{"compound": "Cd3Zn3SeTe5", "space_group": "P3m1", "system": "at 2 GPa", "method": "MN15-L", "calculated smallest direct gap [eV]": 0.833}
{"compound": "Ta3W2Mo", "space_group": "P2/m", "method": "PET-OMat-S (machine-learned potential)", "Voigt–Reuss–Hill shear modulus [GPa]": 71.65, "E_VRH [GPa]": 194.7, "Hill-averaged Poisson ratio": 0.359, "isotropic aggregate V_P [km s⁻¹]": 4.458, "polycrystalline transverse sound velocity [km s⁻¹]": 2.093, "Debye temperature (elastic) [K]": 272.6}